With r2SCANh, we obtain for Ag7Cd16Ga8KS32 (Cm) (no spin) an energy of formation of -0.78 eV/atom.

With r2SCAN+rVV10, we obtain for AgBr6U (C2) an energy of formation of -1.19 eV/atom.

With r2SCAN, we obtain for AlO3Tm (Pnma) an energy of formation of -3.70 eV/atom.

Calculations on Pt3Tb4Zn (Pm) with r2SCAN yield an energy of formation of -1.16 eV/atom.

With r2SCAN, we obtain for Ag3Ca4Sn (R-3m) an energy of formation of -0.43 eV/atom.

With r2SCAN+rVV10, we obtain for Ba2PtCu (R3m) an energy of formation of -0.45 eV/atom.

With r2SCAN, we obtain for BCaIr (C2/m) an energy of formation of -0.31 eV/atom.

Calculations on Au3Nb2 (I4/mmm) with r2SCAN yield an energy of formation of -0.14 eV/atom.

With r2SCAN+rVV10, we obtain for BiSc4Te3 (I4/mmm) an energy of formation of -1.19 eV/atom.

Calculations on Hf7O16Si (P1) with r2SCAN+rVV10 yield an energy of formation of -3.68 eV/atom.

With r2SCAN+U, we obtain for La4MgMo2O12 (P-1) an energy of formation of -3.12 eV/atom.

Calculations on NiCuSb2 (Pmma) with r2SCAN yield an energy of formation of -0.10 eV/atom.